Q: What does derived from HSE06, and from the study of self-trapping (r2SCAN, with the carrier's self-interaction removed) give for RbLiO₂ (P2₁/c)?
A: The theoretical band gap minus the self-trapped hole level depth is 1.46 eV.

Task: estimate the r2SCAN, without spin-orbit coupling, over all directions result for Ag₂BeSiSe₄ (I4̄).
Answer: average electron effective mass 0.18 m0

Task: estimate the DFT-r2SCAN result for a neutral N vacancy in MgHf₅N₆ (C2/m).
Answer: vacancy-induced change in total magnetic moment 0.00 μB

Task: estimate the DFT-PBEsol result for YTi₃TaN₅ (Pmmn).
Answer: magnetic moment 0.00 μ_B/atom

Q: What does DFT-r2SCAN give for Pd₃Pt₂Be₄ (I4/mmm)?
A: The density is 11.80 g/cc, the energy relative to the most stable decomposition products is 36 meV/atom, the cohesive energy is 4.93 eV per atom and the Fermi-level density of states is 0.25 per eV per atom.

Task: estimate the r2SCAN+U+rVV10 result for Tl2Cu3SnO6 (P-3m1).
Answer: magnetic moment 0.00 μ_B/atom

Q: What does DFT-r2SCAN give for Sc2CuIn (Fm-3m)?
A: The density is 5.59 g/cc, the energy relative to the most stable decomposition products is 72 meV/atom, the cohesive energy is 3.96 eV per atom and the Fermi-level density of states is 0.59 per eV per atom.

Q: What does the study of doping limits (r2SCAN+rVV10, against HSE06's band edges) give for AsPO5 (C2/c)?
A: The E_F − E_V at the p-type doping limit is 1.23 eV and the n-type doping limit (E_CBM − E_F) is -0.70 eV.